DFT results

Task: estimate the r²SCAN-D4//ωB97X-D3(BJ) result for the gas-phase dissociative ionization e⁻ + GaH2Ph → GaH2⁺ + Ph + 2 e⁻ (remark: not checked against measurements).
Answer: thermochemical threshold energy at 0 K 10.61 eV

Task: estimate the rev-vdW-DF2 result for CO2* on O-precovered Ir(111), 5.8 O nm⁻² (slab area 1.03 × 10⁻¹⁴ cm² per cell).
Answer: longest O-C bond length within the adsorbate 1.18 Å

Task: estimate the PBEsol on rescaled r²SCAN geometries result for an unsupported 0.43-nm-thick nanosheet with (0001) faces, made of hexagonal Os (P6_3/mmc, #194) (thickness of 2 atomic planes) (remark: this method missed its lab check on elements' work functions).
Answer: work function 5.16 eV

Task: estimate the ωB97X-V result for the gas-phase reaction MoOF4 + Si(NH2)4 → Mo(NHSi(NH2)3)(OH)F4 (second reactant: a molecular model of an amino group; surface modeled: silicon nitride) (remark: a species has a lower, rearranged form).
Answer: H-N distance (broken bond, in the product) 2.61 Å, H-N Mayer bond order (broken bond, in the product) 0.00, Mo-N distance (new bond in the product) 1.93 Å, Mo-N Mayer bond order (new bond in the product) 1.20, H-O distance (new bond in the product) 1.05 Å and H-O Mayer bond order (new bond in the product) 0.76

Task: estimate the r²SCAN on HSE06 geometries result for Zn(Ga) in monoclinic ZnGaInO4 (P2/m, #10) (Ga and Zn ordered in rows, charge +1, spin 1, about Cs symmetry, nucleus: Ga with 5 O at 1.85 to 2.15 Å, 1.93 Å from the atom with the most spin, mean of 2 alike) (remark: a mean over unlike nuclei or directions).
Answer: net spin on the atom (in its Voronoi cell) -0.005 electrons

Q: What does DFT (LDA) give for SrTiO3 (perovskite, 4 f.u. cell, 3 Ba in place of Sr) (lowest arrangement found, (110) film at 0% biaxial strain, space group Pm, pseudocubic axes a ≤ b) (remark: the same calculation in PBEsol on the r2SCAN+rVV10 structure missed its lab check; for one orientation of the dopants)?
A: The optical permittivity along a is 6.28, the optical permittivity along b is 6.28 and the optical permittivity along c is 6.30.

Q: What does DD-PBE0 on HSE06 geometries give for a nearest-neighbor Si(N)–H(i) pair in beta-Si3N4 (charge -1, spin 1/2, on the N site with 3 Si at a mean 1.74 Å, about C1 symmetry, nucleus: H with 1 Si at 1.57 Å, part of the defect, 1.57 Å from the atom with the most spin) (remark: this charge is never the stable one)?
A: The isotropic ¹H hyperfine coupling a is 346 MHz, the axial ¹H hyperfine coupling b (A∥ = a + 2b) is 1.09 MHz and the net spin on the atom (in its Voronoi cell) is 0.207 electrons.

Task: estimate the harmonic transition-state theory on optB88-vdW//rev-vdW-DF2 result for Ti(CH3)Cl3(ads) + AlH3(ads) → Ti(CH3)Cl2(ads) + AlH3Cl(ads) on Al-terminated γ-TiAl(110) (remark: the same calculation in rev-vdW-DF2 missed its lab check on barriers; a bond is so stretched that an adsorbate may be little more than its pieces).
Answer: log10 of the backward rate constant in s⁻¹ (300 °C, per site at unit coverages) 2.3

Task: estimate the ωB97M-V//r²SCAN+rVV10 result for Sb(SiMe3)3 adsorbed on α-cristobalite SiO2(101) with 4.9 single silanols per nm² (0.61 intact molecules per nm²) (remark: the same calculation in r2SCAN+rVV10 missed its lab check).
Answer: adsorption energy (negative if bound) -0.96 eV

Q: What does DFT-HSE06 give for a peroxide center from intrinsic hole trapping in amorphous In2O3 (q = +2) (at most a few Å from an O site at E_VBM, starting coordination 3 × In (r = 2.05, 2.07, 2.08 Å), μ_e at the CBM, vs. the perfect film) (remark: a learned potential made the glass; not checked against measurements, and a related check on crystals missed; one site in one model; includes a lasting rearrangement of the glass)?
A: The formation energy (charge +2) is 2.18 eV.

Task: estimate the RPBE on r²SCAN+rVV10 geometries result for one Rh atom on free-standing monolayer 1H-WS2 with O in place of one S of the upper face (remark: the same calculation in r2SCAN+rVV10 missed its lab check).
Answer: binding energy (at its deepest site, against the free atom, positive if bound) 2.06 eV, energy relative to the free atom (at the transition state for passing through) 3.24 eV, energy relative to an adatom on the pristine sheet (at its deepest site) -0.01 eV and energy relative to an adatom on the pristine sheet (at the transition state for passing through) 5.29 eV

Task: estimate the scalar-relativistic MP2 result for a free pair of neutral vanadium and palladium atoms (b = 0 trajectory on the lowest electronic state found, as a function of relative translational energy) (remark: not checked against measurements; less sure, as one determinant describes the pair poorly).
Answer: distance of closest approach (at 1 eV) 1.689 Å

Q: What does HSE06+rVV10 on r²SCAN+rVV10 geometries give for one In atom on free-standing graphene with a N-substituted C monovacancy (3 N atoms replacing the rim atoms) (remark: not checked against measurements)?
A: The barrier to pass through the sheet from where it lands is 5.29 eV.

Q: What does rev-vdW-DF2 give for TiF4 on clean C54-TiSi2(001) (0.64 intact molecules per nm²) (remark: the thin slab distorts; the surface is metastable, as it has a lower form)?
A: The shortest bond from adsorbate F to surface Ti is 1.96 Å.

Task: estimate the DFT-PBEsol result for D024 Pt3Ti (P6_3/mmc, #194) (DFT-r2SCAN optimised crystal structure).
Answer: product ρλ of resistivity and mean free path (constant mean free path, along a) 78.2 ×10⁻¹⁶ Ω m², product ρλ of resistivity and mean free path (constant mean free path, along c) 50.6 ×10⁻¹⁶ Ω m² and product ρλ of resistivity and mean free path (constant mean free path, from the conductivity's mean over directions) 66.2 ×10⁻¹⁶ Ω m²

Q: What does rev-vdW-DF2 give for a layer of O atoms adsorbed on Sc/Si-terminated ScSi(010) (lattice constants c < a < b) (slab area 1.16 × 10⁻¹⁴ cm² per cell) (remark: the surface itself rearranges; lies above a mixture of thinner and denser layers in rev-vdW-DF2; the program warned about an electronic state)?
A: The work function (2.6 per nm²) is 3.56 eV, the mean Bader charge per adsorbate (2.6 per nm²) is -1.37 e, the work function (9.5 per nm²) is 4.09 eV, the mean Bader charge per adsorbate (9.5 per nm²) is -1.45 e, the work function (12.0 per nm²) is 4.66 eV and the mean Bader charge per adsorbate (12.0 per nm²) is -1.44 e.

Q: What does r²SCAN-D4//ωB97X-D3(BJ) give for the reaction BOBr(g) + e⁻ → Br⁺(g) + BO⁻(g) + e⁻ (remark: not checked against measurements)?
A: The thermochemical threshold energy at 0 K is 13.84 eV.

Task: estimate the DFT-r2SCAN result for Mg substituting for Ni at the Σ5 (310)[001] symmetric tilt grain boundary in CsCl-type NiAl (one solute atom per 0.78 nm²) (remark: not checked against measurements; the host has moments that may be an artifact).
Answer: Rice-Wang change in the work of separation per solute atom (negative if embrittling) (solute left where the cleavage finds it) -1.55 eV, change in the work of separation per area (solute left where the cleavage finds it) -0.32 J/m² and free-surface segregation energy from a substitutional site in bulk NiAl (negative if bound) (solute left where the cleavage finds it) -2.68 eV

Q: What does rev-vdW-DF2 give for the reaction CH2C(N)N* → CH2CN* + N* on Ni/Si-terminated NiSi(111)?
A: The C-N distance in the transition state (breaking bond) is 2.33 Å, the magnitude of the transition state's imaginary frequency (rigid slab) is 150 cm-1, the net Bader charge on the adsorbate in the transition state is -2.79 e and the zero-point correction to the forward barrier is -0.09 eV.

Task: estimate the DD-r²SCAN result for a nearest-neighbor V(In)–H(i) pair in CuAu-I ordered In0.5Ga0.5As (ordered alloy, lowest-energy configuration for each charge state) (remark: not checked against measurements).
Answer: relaxation volume (charge 0) -19.4 Å³, slope of the formation energy with tensile biaxial strain in the (001) plane (charge 0) 193 meV/%, slope of the formation energy with tensile strain under uniaxial stress along [100] of the tetragonal cell (charge 0, minimum over orientations) 22 meV/% and slope of the formation energy with tensile strain under uniaxial stress along [100] of the tetragonal cell (charge 0, maximum over orientations) 168 meV/%

Task: estimate the r²SCAN+rVV10 result for one He atom in amorphous TiO2 (at one cell's lowest site, centred 2.58 Å from the nearest atom of the undisturbed glass, closest contact He to O 2.62 Å, at rest) (remark: a learned potential made the glass).
Answer: harmonic wavenumber of the guest with the glass held still (highest mode) 250 cm-1, harmonic wavenumber of the guest with the glass held still (2nd highest mode) 230 cm-1 and harmonic wavenumber of the guest with the glass held still (3rd highest mode) 80 cm-1

Q: What does r²SCAN+rVV10 give for the reaction Hf(NMe2)4 → Hf(NMe2)3* + NMe2* (Hf(NMe2)4 = tetrakis(dimethylamido)hafnium) at a full inhibitor layer of 1,3-dimethylimidazol-2-ylidene (bound by IMe → C5H7N2* + ½ H2; 3.4 per nm²) on clean (111) surface of copper (1.48 nm² of surface per supercell) (remark: not checked against measurements; from a constrained structure, not a true saddle; the inhibitors move aside, over an unknown barrier)?
A: The transition-state energy (relative to the separated reactants) is 2.92 eV and the activation barrier (from the adsorbed state) is 3.68 eV.

Task: estimate the PBEsol ΔSCF on HSE06 geometries result for a Si atom (bonded to 4 Si at 2.35 to 2.37 Å; 3.3 Å from the defect's centre; 4.6 Å into the Si from the interface) at interstitial H (charge +1; 1.4 Å into the Si from the interface) in a stack of SiO2 on Si(110) (remark: atoms' shifts narrowly missed their lab check; one small model of the interface; the frozen core made Si's shifts 12% too large in test molecules).
Answer: core-level Si 2p binding-energy shift (relative to the same atom without the defect) 0.39 eV, initial-state part of the Si 2p shift (relative to the same atom without the defect) 0.39 eV and final-state (screening) part of the Si 2p shift (relative to the same atom without the defect) 0.00 eV

Q: What does rev-vdW-DF2 give for the reaction Al(C2H5)(Cp)* → Al(C2H5)* + (Cp)* on Al/Ir-terminated IrAl(110) (remark: the barrier may be too low, as DFT didn't follow the whole path)?
A: The Al-C distance in the transition state (breaking bond) is 4.60 Å, the magnitude of the transition state's imaginary frequency (rigid slab) is 20 cm-1, the net Bader charge on the adsorbate in the transition state is 0.15 e and the zero-point correction to the forward barrier is -0.02 eV.

Q: What does DFT-PBEsol give for Sb(Si) in FeSi-type CoSi (remark: a doubtful electronic state; not checked against measurements)?
A: The change in formation energy at a hydrostatic volume change of -1.5% is 218 meV, the change in formation energy at a hydrostatic volume change of +1.5% is -210 meV, the change in formation energy at -2% biaxial strain in the (001) plane is 369 meV, the change in formation energy at +2% biaxial strain in the (001) plane is -326 meV, the change in formation energy at -1% strain under uniaxial stress along [100] is 64 meV and the change in formation energy at +1% strain under uniaxial stress along [100] is -61 meV.

Q: What does r²SCAN+rVV10 give for the etch step *Al + *OH + HF(g) + H2O(g) → *Al-F + H2O(g) + H2O(g) (HF turning OH into H2O, with H2O as the proton's relay) on AlN(0001) with a mixed 3:1 OH:H2O termination covering all outermost Al atoms (simulation box with 1.00 nm² in-plane area) (remark: not checked against measurements; the polar slab has an unscreened field; the surface is metastable, as it has a lower form)?
A: The co-adsorption energy of both molecules before reaction (negative if bound) is -1.15 eV and the reaction energy (from the separated reactants to the separated products, at the best site found) is -0.52 eV.

Q: What does r²SCAN+rVV10 give for (2,4-dimethylpentadienyl)(ethylcyclopentadienyl)ruthenium adsorbed on bare W(110) (1.13 nm² cell) (remark: crowded by its periodic images; the adsorbed molecule has a nearly broken bond)?
A: The change in the cell's dipole moment on adsorption (positive if its positive end points outward) is 1.04 e Å, the change in work function on adsorption is -1.68 eV, the zero-point correction to the adsorption energy is -0.25 eV and the harmonic entropy of adsorption (250 °C, 1 bar) is -232 J/(mol K).

Task: estimate the DFT (LDA) result for w-AlN with 6.25% Zr and 2.08% compensating vacancies on the cation sublattice (stress-free, single Al44Zr3N48 special quasirandom structure, collective polarization reversal through the hexagonal-BN-like intermediate) (remark: not checked against measurements).
Answer: switching barrier 129.6 meV per formula unit, energy of the reversed state relative to the start, with the dopants left in place 0.1 meV per formula unit and spontaneous polarization (half the charge switched along c) 125.9 μC/cm²

Task: estimate the r²SCAN+rVV10 result for Si-doped polar orthorhombic ZrO2 (Pca2₁) with Si on 6.25% of cation sites ((001) growth plane, -2% biaxial strain, disorder represented by a single quasi-random Zr30Si2O64 supercell).
Answer: effective coordination number of Si 4.9, mean bond length of Si 1.735 Å, effective coordination number of Zr 6.5, mean bond length of Zr 2.122 Å, effective coordination number of O 3.1 and mean bond length of O 2.074 Å

Task: estimate the PBEsol (partly with r²SCAN force constants) + T-matrix and Boltzmann transport result for Gd(In) in zinc-blende InP (neutral, defect concentration 1 × 10²⁰ cm⁻³) (remark: the same calculation in r2SCAN missed its lab check).
Answer: lattice thermal conductivity at 300 K (with only the defect's mass change) 35.9 W/(m K) and lattice thermal conductivity at 300 K (with only the defect's force-constant change) 20.6 W/(m K)

Task: estimate the DFT (LDA) result for perovskite SrTiO3 (1 V_Sr + 2 H_i, 8-f.u. supercell) (most favorable arrangement found, cell and ions relaxed, space group Pm, pseudo-cubic axes with a ≤ b ≤ c, monodomain fixed-strain response at 0 K) (remark: the same calculation in r2SCAN+rVV10 missed its lab check; the cell is polar, so this may be a frozen ferroelectric's response; omits the quantum motion that keeps real SrTiO3 non-polar).
Answer: permittivity between fields of ±1 MV/cm (along b) 90.9, polarization induced by 1 MV/cm (along b) 7.96 μC/cm² and energy density stored at 1 MV/cm (along b) 3.57 J/cm³

Task: estimate the ωB97X-D3(BJ) result for the transition structure for the gas-phase conversion of HfI4 and Si(OSiH3)3 into HfI3 and SiI(OSiH3)3 (doublet path; second reactant: a molecular model of an E′ centre, which is a threefold Si with an unpaired electron; surface modeled: silica) (remark: another of the model's groups binds in the highest saddle, which may lie too low).
Answer: Hf-I distance (breaking bond) 2.69 Å, Hf-I Mayer bond order (breaking bond) 0.96, Si-I distance (forming bond) 2.65 Å and Si-I Mayer bond order (forming bond) 0.65